First-principles data

Cr<sub>2</sub>Ru<sub>4</sub>BeSn (space group P4/mmm) / HSE06 (remark: doubtful: it includes the strain energy of another functional's geometry) / mixing energy relative to CrRu<sub>2</sub>Sn and CrRu<sub>2</sub>Be in the Fm-3m structure: 47.15 meV per atom